Calculated properties

formula; symmetry; method; E_form [eV per atom]
AuIrO4; C2/c; DFT-r2SCAN; -0.31